Simulation summary

At the PBEsol level, Mn substituting for Co (6-fold site) in NbCoCu (Amm2) (1 in 12) shows a density of states within about 0.4 eV of the Fermi energy of 1.238 states/eV per atom, an electron spin polarization in an energy window around EF of -0.66 %, a total spin magnetic moment of the cell of 6.045 Bohr magnetons and a largest atomic spin magnetic moment of 1.909 Bohr magnetons.

According to HISS, La3Rh2Pt7 (C2/m) has a density of states within about 0.4 eV of the Fermi energy of 0.470 states/eV per atom.

According to TM, Cr₃C₂ (Cmcm) has a density of states within about 0.4 eV of the Fermi energy of 0.789 states/eV per atom.

At the PBEsol level, neutral antisite copper on the silver sublattice (CuAg) (4-fold site) in La₂Ag₃CuAl₄ (P-4m2) (40 atoms per supercell) shows a density of states within about 0.4 eV of the Fermi energy of 0.653 states/eV per atom.

At the HSE06 level, a neutral vacant palladium site (VPd) (next to 5 Au, 4 Pd and 3 Sc) in Sc₂Pd₅Au₅ (C2/m) (36 atoms per supercell) shows a density of states within about 0.4 eV of the Fermi energy of 0.252 states/eV per atom.

According to r2SCAN, a substitutional tin impurity at the tantalum site (SnTa) (site 1 of 2) in TiTaC (R3m) (site fraction 1/8) has a density of states within about 0.4 eV of the Fermi energy of 0.602 states/eV per atom.

At the PBEsol level, Zn substituting for Al in Sc6Al2CN (I4/mmm) (1 in 6) shows a density of states within about 0.4 eV of the Fermi energy of 0.394 states/eV per atom.

At the HSE06 level, Mn substituting for Ir (4-fold site) in La2Ir3CuP4 (C222) (1 in 9) shows a density of states within about 0.4 eV of the Fermi energy of 0.261 states/eV per atom, an electron spin polarization in an energy window around EF of 2.37 %, a total spin magnetic moment of the cell of 4.417 Bohr magnetons and a largest atomic spin magnetic moment of 4.174 Bohr magnetons.

At the r²SCAN+SOC level, Sr₂PdNiAs₄ (Pm) shows a density of states within about 0.4 eV of the Fermi energy of 0.383 states/eV per atom.

At the r2SCAN level, WNbPt₂ (C2/m) shows a density of states within about 0.4 eV of the Fermi energy of 0.637 states/eV per atom.

At the MS1 level, a substitutional cadmium impurity at the copper site (CdCu) in B2 PdCu (Pm-3m) (site fraction 1/16) (remark: doubtful) shows a density of states within about 0.4 eV of the Fermi energy of 0.937 states/eV per atom.

According to r2SCAN, neutral antisite copper on the antimony sublattice (CuSb) in CuSbF₆ (Fm-3m) (32 atoms per supercell) (remark: doubtful) has a density of states within about 0.4 eV of the Fermi energy of 0.177 states/eV per atom, an electron spin polarization in an energy window around EF of -97.45 % and a total spin magnetic moment of the cell of 4 Bohr magnetons.

According to revTPSS, Ge₂SbPTe₆ (Pm) has a density of states within about 0.4 eV of the Fermi energy of 0.466 states/eV per atom.

According to HSE06, HfNbN₂ (Pbcm) has a density of states within about 0.4 eV of the Fermi energy of 0.231 states/eV per atom.

At the PBEsol level, a substitutional titanium impurity at the vanadium site (Ti_V) in V₂MoCo (Fm-3m) (site fraction 1/16) shows a density of states within about 0.4 eV of the Fermi energy of 1.066 states/eV per atom, an electron spin polarization in an energy window around EF of 20.46 % and a largest atomic spin magnetic moment of 0.765 Bohr magnetons.

According to SOGGA, a neutral Zr vacancy in Sr2ScZrO6 (P21/c) (40-atom cell) has a density of states within about 0.4 eV of the Fermi energy of 1.005 states/eV per atom.

At the HSE06 level, a substitutional magnesium impurity at the titanium site (Mg_Ti) (next to 1 Ti, 12 V and 3 Zr) in ordered Zr₀.₂₅Ti₀.₇₅V₂ (P3m1) (site fraction 1/9) shows a density of states within about 0.4 eV of the Fermi energy of 0.894 states/eV per atom.

According to BLYP, a substitutional zinc impurity at the aluminum site (ZnAl) (site 2 of 4) in TiCo₂Ni₃Al₄ (P4mm) (25% Zn substitution) has a density of states within about 0.4 eV of the Fermi energy of 0.688 states/eV per atom.

According to vdW-DF-cx, CrWN₂ (Cm) has a density of states within about 0.4 eV of the Fermi energy of 0.442 states/eV per atom and a largest atomic spin magnetic moment of 2.293 Bohr magnetons.

According to rev-vdW-DF2, Be substituting for Al in NiAl2O4 (I41/amd) (1 in 8) has a density of states within about 0.4 eV of the Fermi energy of 0.367 states/eV per atom, an electron spin polarization in an energy window around EF of -99.33 %, a total spin magnetic moment of the cell of 9 Bohr magnetons and a largest atomic spin magnetic moment of 1.656 Bohr magnetons.

According to rev-vdW-DF2, a substitutional bromine impurity at the selenium site (BrSe) (site 1 of 3) in TaSn₂S₃Se₃ (P3m1) (8.33% Br substitution) has a density of states within about 0.4 eV of the Fermi energy of 0.342 states/eV per atom.

According to BEEF-vdW, a neutral N interstitial in PdGa5 (I4/mcm) (24-atom cell) has a density of states within about 0.4 eV of the Fermi energy of 0.255 states/eV per atom.

At the HSE06 level, Cu₄Ag₄Al (Cm) shows a density of states within about 0.4 eV of the Fermi energy of 0.246 states/eV per atom.

At the HISS level, Zr₇TaAu₂C₄As₂ (P3m1) (dopant pair: middle) shows a density of states within about 0.4 eV of the Fermi energy of 0.379 states/eV per atom.